Computed values

rutile-structured TiO<sub>2</sub> with Al-for-Ti and F-for-O substitutions (1 and 1, respectively, per 8-f.u. supercell), (110) film at a biaxial strain of +2%, lowest-energy atomic arrangement found, space group P1, ideal rutile basis with a ≤ b | r2SCAN+rVV10 (remark: not checked against measurements; undoped rutile TiO2 comes out much too soft; includes local shifts around the defects) | mean polar displacement Δ_Ti along a 0.001 angstrom | average polar displacement of Ti along b 0.011 angstrom | mean polar off-centring of titanium along the c axis 0.009 angstrom
Ba-doped SrTiO<sub>3</sub> perovskite (6 Ba replacing Sr per 8 f.u.), unstressed Cm phase, single quasi-random configuration, pseudocubic frame with a ≤ b ≤ c | DFT (PBEsol) (remark: not checked against measurements; omits the quantum motion that keeps real SrTiO3 non-polar; includes local shifts around the defects) | mean polar displacement Δ_Ti along a 0.085 angstrom | average polar displacement of Ti along b 0.092 angstrom | mean polar off-centring of titanium along the c axis 0.092 angstrom
anatase TiO2 with 1 C for Ti in 8 formula units, stress-free, space group P1, the ideal anatase cell's axes a ≤ b | DFT (PBEsol) (remark: not checked against measurements; includes local shifts around the defects) | mean polar displacement Δ_Ti along a 0.015 angstrom | average polar displacement of Ti along b 0.011 angstrom | mean polar off-centring of titanium along the c axis 0.022 angstrom
rutile TiO<sub>2</sub>, (100) film at +1% biaxial strain, space group Pnn2, the ideal rutile cell's axes | DFT (PBEsol) (remark: not checked against measurements; functionals disagree on whether it's polar; undoped rutile TiO2 comes out much too soft) | mean polar displacement Δ_Ti along a 0.000 angstrom | average polar displacement of Ti along b 0.000 angstrom | mean polar off-centring of titanium along the c axis 0.071 angstrom
rutile-structured TiO<sub>2</sub> with Gd-for-Ti and F-for-O substitutions (1 and 1, respectively, per 8-f.u. supercell), energetically most favorable arrangement found, stress-free (P1), referred to the ideal rutile cell with a ≤ b | DFT (PBEsol) (remark: not checked against measurements; undoped rutile TiO2 comes out much too soft; includes local shifts around the defects) | mean polar displacement Δ_Ti along a 0.028 angstrom | average polar displacement of Ti along b 0.029 angstrom | mean polar off-centring of titanium along the c axis 0.010 angstrom
PbTiO<sub>3</sub> (perovskite), (001)-oriented film under 0% biaxial strain, Amm2 phase, pseudocubic axes with a ≤ b | DFT (LDA) (remark: not checked against measurements) | mean polar displacement Δ_Ti along a 0.152 angstrom | average polar displacement of Ti along b 0.152 angstrom | mean polar off-centring of titanium along the c axis 0.000 angstrom
TiO<sub>2</sub>:Al (rutile, 2 Al_Ti + 1 V_O in 8 f.u.), epitaxial (100) film at a biaxial strain of -1%, most stable of the arrangements tested, P1 structure, in the ideal rutile frame | r2SCAN+rVV10 (remark: not checked against measurements; undoped rutile TiO2 comes out much too soft; includes local shifts around the defects) | mean polar displacement Δ_Ti along a 0.037 angstrom | average polar displacement of Ti along b 0.034 angstrom | mean polar off-centring of titanium along the c axis 0.038 angstrom | polarization estimated from nominal ionic charges 11.6 μC cm⁻²
Ba-doped SrTiO<sub>3</sub> perovskite (1 Ba replacing Sr per 4 f.u.), (001) film clamped to the lattice of LaNiO3, space group Cmm2, pseudocubic axes a ≤ b | r2SCAN+rVV10 (remark: not checked against measurements; for one orientation of the dopants; omits the quantum motion that keeps real SrTiO3 non-polar; includes local shifts around the defects) | mean polar displacement Δ_Ti along a 0.000 angstrom | average polar displacement of Ti along b 0.000 angstrom | mean polar off-centring of titanium along the c axis 0.185 angstrom